compound; system; method; remark; result
amorphous GeS2; one HCl molecule, at one cell's bottleneck, centred 2.56 Å from the nearest atom of the undisturbed glass, closest contact H to S 1.97 Å; rev-vdW-DF2 on r2SCAN+rVV10 geometries; "not checked against measurements; a learned potential made the glass; for the intact gas, which may also react with the glass"; "permeation activation energy EP (maximum along the most favorable pathway through the glass, measured from the free gas) 0.55 eV; migration energy Em (deepest site to the peak of the lowest-barrier path across the glass) 0.98 eV"
a-SiOₓ (x = 1.5, Si44O66 model); one NH3 molecule, at one cell's bottleneck, centred 2.77 Å from the nearest atom of the undisturbed glass, closest contact H to O 2.32 Å; rev-vdW-DF2 on r2SCAN+rVV10 geometries; "not checked against measurements; the glass is a bond-switching model; for the intact gas, which may also react with the glass; the gas only turns or shifts at the saddle; one of the path's saddles is unconfirmed, so the barrier may be too low"; "permeation activation energy EP (maximum along the most favorable pathway through the glass, measured from the free gas) 0.12 eV; migration energy Em (deepest site to the peak of the lowest-barrier path across the glass) 0.83 eV"
amorphous As2Se3; one He atom; rev-vdW-DF2 on r2SCAN+rVV10 geometries; "not checked against measurements; a learned potential made the glass; in some cells a lower path may be missing, or the top is approximate, as no saddle converged"; "median permeation barrier over 5 cells (highest point on the lowest-barrier path through the glass, relative to the free gas) 0.48 eV; median migration energy Em of 5 model cells (deepest site to the peak of the lowest-barrier path across the glass) 0.45 eV"